Calculated properties

[DFT-HSE06] ordered Cd0.25Zn0.75S0.75Te0.25 (Cm, No. 8): lowest optical phonon at the zone centre (negative if imaginary) = 35.96 cm⁻¹
[rVV10] ordered Zr2PSe1.5S0.5 (Pm, No. 6), ε_[100] = -0.75%, uniaxial: lowest optical phonon at the zone centre (negative if imaginary) = 86.33 cm⁻¹